Calculated properties

Ruddlesden-Popper SrGd2Al2O7
functional: r2SCANh
calculated band gap: 4.93 eV

Sr2CaUO6 (C2/m)
functional: r²SCAN
magnetic moment per atom: 0.00 Bohr magnetons per atom

Cs2MoO2F4 (Imm2)
functional: r2SCAN+rVV10
E_form: -2.83 eV/atom

ScTi3O6 (R3, #146)
functional: r²SCAN
E_form: -3.29 eV/atom

Ag2YBiS4 (Imma, #74)
functional: r²SCAN
mean atomic volume: 22.1 Å³/atom

LiFePdF6 (P42nm, #102)
functional: r²SCAN
magnetic moment per atom: 0.33 Bohr magnetons per atom

NaCaSbO4 (P2/m, #10), ion: Na, by: vacancy, directions: 1
functional: a learned potential (on structures that it relaxed and DFT didn't)
Na vacancy migration barrier from a machine-learned potential: 0.25 eV

tetragonal barium molybdate
functional: HSE06
calculated band gap: 5.58 eV
experimental value: optical gap 4.47 eV (scheelite, powder, ball-milled 30 min at 850 rpm, crystallite size 27 nm, UV-Vis absorption)

LiSrAs (P63/mmc)
functional: r²SCAN
E_form: -1.21 eV/atom

MgFeTi2O6 (R3, #146)
functional: PBE
magnetic moment per atom: 0.40 Bohr magnetons per atom

Ca2MnTeO6 (R-3, #148)
functional: r2SCAN+U
calculated smallest direct gap: 2.03 eV

Ba2CrOsO6 (R3m, #160)
functional: r²SCAN
max. atomic moment: 2.21 μB
μ_0M_s: 0.00 T